We ran r²SCAN+rVV10 on a C atom (in C4F6; bonded to 2 C and F) of reacted hexafluorobutadiene (turned into C5H3F6 (with CH3 from the slab, on Si)) on α-cristobalite SiO₂(101) surface with 2.4 OSi(CH3)3 and 2.4 OH groups per nm² (coverage 0.61 per nm²) (remark: one of several forms of this termination; other products may be lower) and found that its min. C-C bond distance is 1.33 Å, its longest C–C bond length is 1.49 Å, its d_C-F is 1.35 Å and its height above the topmost non-hydrogen atom of the adsorbate-free surface is 0.1 Å.
When an O atom (neighbours Zn at 1.93 Å (which has 4 O), Zn at 1.99 Å (4 O), Zn at 2.06 Å (4 O), In at 2.15 Å (6 O); 2.69 Å from the defect) at interstitial H (charge -1; as H on metal; nearest metals Zn at 1.7 Å, Zn at 1.8 Å, In at 2.8 Å, Zn at 2.9 Å and Zn at 3.1 Å) in amorphous In-Zn-O with In:Zn = 1:1 is calculated with r2SCAN (remark: not checked against measurements; a learned potential made the glass; usually not the lowest form at this charge; without the cell's charged background, about 0.2 eV higher per unit of positive charge; with the core hole its sign may differ), the initial-state contribution to the O 1s binding energy shift from the average over O atoms in the defect-free film is 0.06 eV and the ΔEB(O 1s, initial state) with respect to the same site in the defect-free cell is -0.34 eV.
We ran LAK on r²SCAN geometries on an In atom (bonded to 5 O; 3.92 Å from the defect) at interstitial H (charge -1; as H on metal; nearest metals Zn at 1.6 Å, Zn at 1.7 Å, In at 2.7 Å, Zn at 2.7 Å and In at 2.8 Å) in amorphous In-Zn-O with In:Zn = 1:3 (remark: such values missed their lab check, which had only other elements; a learned potential made the glass; usually not the lowest form at this charge) and found that its ¹¹⁵In nuclear quadrupole coupling constant (C_Q) is 258 MHz.
We ran r²SCAN-D4//ωB97X-D3(BJ) on the gas-phase reaction HF + Si(O)(OSiH3)2 → SiF(OH)(OSiH3)2 (second reactant: a molecular model of a silanone, which is an Si=O; surface modeled: silica) (remark: not checked against measurements) and found that its ΔH_rxn at 298 K is -340.1 kJ mol⁻¹.